Calculated properties

With HSE06, we obtain for N on O's site near the interface of amorphous SiO2 on amorphous InGaZnO4 (2.5 Å into the amorphous InGaZnO4 from interface 1, at a site bonded to 1 Ga + 1 In + 1 Zn, Fermi level at the VBM of amorphous InGaZnO4, against N2 molecules and O2 molecules) (remark: one site in one model; not checked against measurements) an E_f (q = 0) of 4.80 eV and an E_f (q = -1) of 6.50 eV.
Calculations on antipolar Pbca-HfO2 with 6.25% of the host cations replaced by erbium and 1.56% of the oxygen sites left vacant to compensate (clamped to the polar phase's (111) plane at 0% biaxial strain, in its own lowest orientation, one quasi-random Hf30Er2O63 cell) with r2SCAN+rVV10 (remark: not checked against measurements) yield a relative energy with respect to the ferroelectric Pca2_1 film of -15.3 meV per formula unit.